Calculated properties

Bi2GaTaO7 (Imma, #74)
functional: r2SCAN meta-GGA
ratio of bulk to shear moduli (K/G): 2.43
longitudinal acoustic velocity: 5.55 km s⁻¹
transverse sound velocity: 2.86 km s⁻¹
Debye sound velocity v_D: 3.20 km s⁻¹
Debye temperature: 407 K
amorphous limit of the lattice thermal conductivity: 1.1 W m-1 K-1

SrGeOS (Pbcm, #57)
functional: r2SCAN meta-GGA
electric field gradient V_zz at S: 9.50 ×10²¹ V/m²
S quadrupolar asymmetry parameter η_Q: 0.14
absolute value of eQV_zz/h at the sulfur nucleus: 15.9 MHz
max. NQR freq. (S): 7.99 MHz

YMn4Ga8 (I4/mmm, #139)
functional: r2SCAN meta-GGA
calculated bandgap: 0.00 eV

Na4YSc3Se8 (R-3m)
functional: r2SCAN meta-GGA
electron band mass: 0.82 mₑ